First-principles data

Cd3HgS2Se2 [#160] | Stillinger-Weber (force field) | shear modulus (VRH average) 31.75 GPa | Hill-averaged Young's modulus 80.73 GPa | C11 104.3 GPa | C12 37.77 GPa | C13 34.39 GPa | C33 107.5 GPa
BaPbAl4S8 [#89] | PET-MAD-S 1.6 (machine-learned potential) | shear modulus (VRH average) 22.34 GPa | Hill-averaged Young's modulus 56.02 GPa | highest phonon frequency at q = 0 for the cell used in the calculation 518.3 cm⁻¹ | mixing energy relative to BaAl2S4 and PbAl2S4 in the P4/nbm structure 7.050 meV/atom | Poisson's ratio ν_H in the Hill approximation 0.254 | longitudinal sound velocity v_l (polycrystalline) 4.448 km/s
Hf3ZrPd4Ge4 [#8] | PET-OMAD-S (machine-learned potential) | shear modulus (VRH average) 58.20 GPa | Hill-averaged Young's modulus 153.7 GPa | highest phonon frequency at q = 0 for the cell used in the calculation 243.3 cm⁻¹ | mixing energy relative to ZrPdGe and HfPdGe in the P63mc structure -1.341 meV/atom | Poisson's ratio ν_H in the Hill approximation 0.320 | longitudinal sound velocity v_l (polycrystalline) 4.501 km/s
ordered Sn0.4Ge0.6Te [#160] | DFT-LDA | shear modulus (VRH average) 30.35 GPa | Hill-averaged Young's modulus 73.84 GPa | C11 99.33 GPa | C12 19.56 GPa